Calculated properties

[RPBE] tetragonal HoNiSb2 (holmium nickel antimonide) (#129), compare: mixture (remark: 4f levels left out): volume calculated with the RPBE functional = 22.82 Å³/atom, E_form (GGA-RPBE) = -0.643 eV/atom
[r2SCAN+rVV10] LuCl2F (P63/mmc): mass density = 5.39 g cm⁻³, decomposition energy ΔE_d (compound minus competing phases) = 43 meV/atom, E_coh = 5.18 eV/atom
[r2SCAN+rVV10] triclinic GdYI5Br (#1) (remark: the magnetic order is undecided): net spin moment = 0.88 μB per atom
[HSE06 hybrid DFT] Ga2GeSe (P-4m2): calculated bandgap = 0.83 eV
[r2SCAN+rVV10] monoclinic Nb2VS4 (niobium vanadium sulfide) (#9): mass density = 5.00 g cm⁻³, E_coh = 5.74 eV/atom
[G₀W₀@r2SCAN] tetragonal Na7NbSiSe8 (#81): offset of the lowest direct bandgap above the fundamental bandgap in one-shot GW before excitonic corrections = 0.06 eV
[DFT (PBE)] tetragonal ScGeTe (#129): calculated bandgap = 0.00 eV
[r2SCAN meta-GGA] orthorhombic BaZnF4 (barium zinc fluoride) (#36): mass density = 5.21 g cm⁻³, decomposition energy ΔE_d (compound minus competing phases) = 2 meV/atom, E_coh = 4.58 eV/atom
[r2SCAN+rVV10] trigonal Ca3Mn2ZnP4 (calcium manganese zinc phosphide) (#156): largest site-resolved magnetic moment = 3.89 μ_B, saturation magnetisation μ_0M_s = 0.00 T, E(lowest non-FM order) − E(FM) = -371 meV per magnetic atom
[r2SCAN meta-GGA] CePd2Al7 (Cmmm): volume per atom = 17.7 Å³/atom
[r2SCAN+U+rVV10] CrTiCl4 (C2/c): net spin moment = 0.00 μB per atom
[r2SCAN meta-GGA] hexagonal La-Hg compound LaHg2 (#191), no spin: bulk modulus K = 55 GPa
[r2SCAN meta-GGA] hexagonal LiSrPO4: mass density = 3.47 g cm⁻³, decomposition energy ΔE_d (compound minus competing phases) = 41 meV/atom, E_coh = 5.49 eV/atom
[HSE06 hybrid DFT] tetragonal CaBeO2 (calcium beryllium oxide) (#122): calculated bandgap = 6.74 eV
[r2SCAN meta-GGA] monoclinic LuCu5S4 (lutetium copper sulfide) (#13): net spin moment = 0.00 μB per atom
[DFT (PBEsol)] trigonal CaCd2P2 (calcium cadmium phosphide) (#164): mass density = 5.02 g cm⁻³ [experimental value: density = 4.87 g/cm³ (CaAl2Si2 type, X-ray density, X-ray diffraction)]